Computed values

compound	symmetry	system	functional	remark	result	expt.
α-TiPd	-	-	r²SCAN+SOC	-	density of states within about 0.2 eV of the Fermi level 1.047 states/eV per atom; mean Fermi velocity 3.203 10⁵ m/s	-
Nb6CuAsP	P-6	+2.4% (0001) biaxial strain, out-of-plane dimension fixed	r²SCAN+SOC	-	density of states within about 0.2 eV of the Fermi level 0.849 states/eV per atom; energy relative to the unstrained cell 21.71 meV/atom; mean in-plane stress, positive in tension 8.358 GPa	-
AlB2	P6/mmm	under +3.6% shear between [11-20] and [1-100]	rMS-RPBEl	-	density of states within about 0.2 eV of the Fermi level 0.127 states/eV per atom; energy relative to the unstrained cell 8.105 meV/atom; shear stress 8.392 GPa	-
MgRh4Al3	Cmmm	-	rSCAN	-	density of states within about 0.2 eV of the Fermi level 0.172 states/eV per atom	-
Hf4TiMo	Amm2	-	DFT-LDA	-	density of states within about 0.2 eV of the Fermi level 1.252 states/eV per atom	-
W3Co2Al3	P-62m	ε_biax = -1.2% in the (11-20) plane	r2SCAN meta-GGA	-	density of states within about 0.2 eV of the Fermi level 0.601 states/eV per atom; energy relative to the unstrained cell 3.562 meV/atom; mean in-plane stress, positive in tension -3.087 GPa	-
NiAgCu2	P2/m	ε_biax = +2% in the (100) plane	SOGGA	-	density of states within about 0.2 eV of the Fermi level 0.506 states/eV per atom; mean Fermi velocity 5.108 10⁵ m/s; energy relative to the unstrained cell 8.477 meV/atom; mean in-plane stress, positive in tension 5.527 GPa	-
Ce2AgAuSn2	P3m1	-	HSE06 hybrid DFT	-	density of states within about 0.2 eV of the Fermi level 0.090 states/eV per atom; spin polarisation near the Fermi level 57.56 %; largest spin moment on one atom 0.993 μB	-
Sc4SnPTe2	P2/m	-	HSE06 hybrid DFT	-	density of states within about 0.2 eV of the Fermi level 0.322 states/eV per atom	-
Rh3Au	Pm-3m	on the lattice of Pt3Au	DFT (PBEsol)	-	density of states within about 0.2 eV of the Fermi level 2.224 states/eV per atom; mean Fermi velocity 2.585 10⁵ m/s	-
ordered Sn0.75Si0.25	I-42d	-	HSE12+SOC	doubtful: the k-mesh, or the interpolation on it, may be too coarse	density of states within about 0.2 eV of the Fermi level 0.388 states/eV per atom	-
B2 RhFe	-	-	r²SCAN+SOC	-	density of states within about 0.2 eV of the Fermi level 0.860 states/eV per atom; largest spin moment on one atom 3.382 μB; largest orbital moment on one atom, in size 0.064 μB	ordered moment = 3.2 μB (CsCl type, for Fe, ferromagnetic phase, above transition, neutron diffraction)